Calculated properties

G0W0 from HSE06 with spin-orbit coupling predicts that rhombohedral As2PoSe2 in No. 166 (start: HSE06) has an energy margin of the topological classification (G0W0) of 1.28 eV.

the learned potential PET-MAD, at its own relaxed structure and not DFT's gives trigonal Ti5Zn5Sn8 in No. 143 a volume V after geometry optimisation with a machine-learned force field of 22.83 Å^3/atom, a MLIP formation energy (MLIP-relaxed structures) of -0.095 eV/atom and a MLIP energy above competing phases (MLIP-relaxed structures) of 149 meV per atom.

r2SCAN predicts that tetragonal Cs3PrN2 in No. 113 has an atomic volume of 60.8 Å^3/atom.

rev-vdW-DF2 gives tetragonal Rb2KI2 in No. 129 an atomic volume of 55.0 Å^3/atom.

r2SCAN predicts that Ca2RhSi in Amm2 has a calculated band gap Eg of 0.00 eV.

r2SCAN gives monoclinic BaSrPb2Sn2 in No. 10 a G-modulus of 19 GPa and a tensile modulus of 48 GPa.

a learned potential, on a structure that the potential relaxed and DFT didn't predicts that triclinic BiRh3S6 in No. 2 has a MLIP-relaxed volume (no DFT relaxation) of 17.60 Å^3/atom, an energy of formation ΔEf from a machine-learned interatomic potential at the geometry optimized with that potential rather than DFT of -0.372 eV/atom and a ΔE_MLIP vs. competing phases (MLIP-relaxed, not DFT-relaxed) of 151 meV per atom.

r2SCAN+rVV10 predicts that tetragonal CsMnAs in No. 129 has a net magnetic moment μ of 0.00 μB per atom.

r2SCAN+U+rVV10 gives orthorhombic Cr2Ru2O11 in No. 59 a net magnetic moment μ of 0.00 μB per atom.

r2SCAN predicts that tetragonal BaIrTe3 in No. 129 has a net magnetic moment μ of 0.00 μB per atom.

r2SCAN gives monoclinic Pb2TiTcO6 in No. 12 a theoretical density of 8.78 g cm⁻³, an E_compound − E_competing phases of 17 meV per atom and a cohesive energy per atom of 5.37 eV/atom.

r2SCAN predicts that VFeAl in Imma has an atomic volume of 13.5 Å^3/atom.

r2SCAN predicts that monoclinic CaIrO4 in No. 15 has a theoretical density of 6.95 g cm⁻³, an E_compound − E_competing phases of 88 meV per atom and a cohesive energy per atom of 4.99 eV/atom.

r2SCAN predicts that cubic MgTa2N4 in No. 227 has a calculated Eg (direct) of 0.71 eV.

r2SCAN+D4 gives orthorhombic Cd2SeI2 in No. 36 a theoretical density of 5.10 g cm⁻³ and an E_compound − E_competing phases of 13 meV per atom.

G0W0 with the Bethe-Salpeter equation (from r2SCAN) predicts that orthorhombic SrCdSb2O7 in No. 74 has a lowest direct exciton energy (G0W0+BSE) of 3.76 eV and a calculated Eb of the optical-gap exciton of 0.26 eV.